Calculated properties

| formula | case | method | remark | ΔE_B(O 1s) relative to the perfect crystal [eV] | O 1s initial-state CLS vs. defect-free bulk [eV] | core-hole screening component of the oxygen 1s XPS chemical shift vs. the defect-free crystal [eV] |
|---|---|---|---|---|---|---|
| alpha-Al2O3 | complex of Ga incorporated on the Al sublattice and H in an interstitial position, charge -1, atom: O with 3 Al at 1.83 to 1.94 Å and 1 Ga at 1.95 Å, 2.0 Å from the defect | r2SCAN ΔSCF | such values missed their lab check | -0.80 | -0.58 | -0.22 |